Simulation summary

Task: estimate the a fit to the RPA's screening (on r²SCAN's bands) result for Na2S2O7 (P-1, triclinic).
Answer: inverse range of the screening 1.40 Å⁻¹

Q: What does a fit to the RPA's screening (on r²SCAN's bands) give for As2O5 (C2/c)?
A: The inverse range of the screening is 1.43 Å⁻¹.

Q: What does a fit to the RPA's screening (on r²SCAN's bands) give for ScKSe2 (R-3m, rhombohedral)?
A: The inverse range of the screening is 1.21 Å⁻¹.

Task: estimate the a fit to the RPA's screening (on r²SCAN's bands) result for SnMgCu2Te4 (I-4, tetragonal).
Answer: inverse range of the screening 1.13 Å⁻¹

Task: estimate the a fit to the RPA's screening (on r²SCAN's bands) result for stannite-type SnMgCu2S4.
Answer: inverse range of the screening 1.24 Å⁻¹

Task: estimate the a fit to the RPA's screening (on r²SCAN's bands) result for AlGaBeGeN4 (Pc, monoclinic).
Answer: inverse range of the screening 1.42 Å⁻¹

Task: estimate the a fit to the RPA's screening (on r²SCAN's bands) result for LaAl2N3 (Cmc21).
Answer: inverse range of the screening 1.37 Å⁻¹

Q: What does a fit to the RPA's screening (on r²SCAN's bands) give for Mg3Sr2Se5 (R-3m, rhombohedral)?
A: The inverse range of the screening is 1.22 Å⁻¹.

Task: estimate the a fit to the RPA's screening (on r²SCAN's bands) result for ordered CaSe0.5S0.5 (P-6m2, hexagonal).
Answer: inverse range of the screening 1.25 Å⁻¹

Q: What does a fit to the RPA's screening (on r²SCAN's bands) give for Hg2Ba13Te13 (I4/mmm, tetragonal)?
A: The inverse range of the screening is 1.13 Å⁻¹.

Task: estimate the a fit to the RPA's screening (on r²SCAN's bands) result for Sc2GeSe4 (R-3m).
Answer: inverse range of the screening 1.24 Å⁻¹

Task: estimate the a fit to the RPA's screening (on r²SCAN's bands) result for VAlN2 (P63/mmc, hexagonal).
Answer: inverse range of the screening 1.53 Å⁻¹

Task: estimate the a fit to the RPA's screening (on r²SCAN's bands) result for CaIn2O4 (Fd-3m).
Answer: inverse range of the screening 1.37 Å⁻¹

Q: What does a fit to the RPA's screening (on r²SCAN's bands) give for Ba2CdSeO6 (Fm-3m)?
A: The inverse range of the screening is 1.43 Å⁻¹.

Task: estimate the a fit to the RPA's screening (on r²SCAN's bands) result for W2TaAl2LiN6 (Cmcm, orthorhombic).
Answer: inverse range of the screening 1.50 Å⁻¹

Task: estimate the a fit to the RPA's screening (on r²SCAN's bands) result for Mg6Bi2O9 (P-3, trigonal).
Answer: inverse range of the screening 1.30 Å⁻¹